Calculated properties

Within PBE+D3(BJ), MgZnTe2 (space group P3m1) (-0.8% biaxial strain in the (0001) plane) is found to have a cell volume per atom of 30.2 Å3/atom.

Within SevenNet-l3i5 (machine-learned potential), Ge2O8SiZr (space group C2) is found to have a cell volume per atom of 18.6 Å3/atom.

ordered In0.75Ga0.25As0.5Sb0.5 (space group R3m) was studied in PET-OMat-S (machine-learned potential), where its cell volume per atom equals 31.5 Å3/atom.

Within GGA-PBE, Si2N2O (space group Cmc21) (+2.4% uniaxial strain along [100]) is found to have a conduction-band effective mass of 0.47 m_e.

Ba2O6RuZr (space group Fm-3m) was studied in GGA-PBE, where its net spin moment equals 0.20 μ_B/atom.

Within r²SCAN, ordered In0.5Al0.5P0.5Sb0.5 (space group Pmm2) ((001) in-plane biaxial strain of +2%) is found to have a total energy per atom referenced to zero strain of 6.201 meV atom⁻¹ and a half-trace of the in-plane stress tensor (compression negative) of 1.776 GPa.

ordered Ge0.5Si2.5N4 (space group I-4) ((100)-plane biaxial strain: +4.5%, cell clamped out of plane) was studied in HSE06@PBE, where its calculated smallest direct gap equals 4.493 eV.

ordered PdGe0.25Si0.75 (space group P2_1) was studied in PET-OMat-S (machine-learned potential) (remark: without LO-TO splitting), where its top zone-centre optical mode equals 351 cm^-1.

Ca2FeLaO6 (space group R-3) ((0001) in-plane biaxial strain of -1.2%) was studied in PET-OMat-S (machine-learned potential), where its cell volume per atom equals 13.4 Å3/atom.

Within PBE+D3(BJ), AlB3N4 (space group Pmm2) (at 2 GPa) is found to have a cell volume per atom of 9.8 Å3/atom.

Hg3SeTe2 (space group P3m1) was studied in r²SCAN, where its E_form equals -0.20 eV/atom.

Within MACE-MPA-0 (machine-learned potential), Cs2MnTe2 (space group Ibam) (-4.5% uniaxial strain along [010], other dimensions held) is found to have a total energy per atom referenced to zero strain of 7.482 meV atom⁻¹ and a uniaxial stress σ (positive in tension) of -1.373 GPa.